| compound | symmetry | system | method | surface energy γ [J m-2] |
|---|---|---|---|---|
| GaLaSb2(110) | C222_1 | t_film = 12.8 Å | DFT (PBEsol) | 0.97 |
| hcp Re(11-20) | - | t_film = 11.0 Å | SevenNet-l3i5 (machine-learned potential) | 2.79 |
| Pt2Ge3(001) | Pnma | t_film = 9.3 Å | DFT (PBEsol) | 1.37 |
| pyrite-type ZnS2(001) | - | t_film = 6.0 Å | MACE-MPA-0 (machine-learned potential) | 0.18 |